Q: What does r²SCAN on HSE06 geometries give for an oxygen interstitial neighboring silicon substituting for hafnium in monoclinic hafnium(IV) oxide (charge +1, spin 1/2, about C1 symmetry, nucleus: Hf with 7 O at 2.05 to 2.21 Å, 2.98 Å from the atom with the most spin) (remark: the isotropic part lacks core polarization)?
A: The ¹⁷⁷Hf Fermi contact hyperfine interaction is 6.69 MHz and the ¹⁷⁷Hf anisotropic hyperfine parameter b (A∥ = a + 2b) is 1.59 MHz.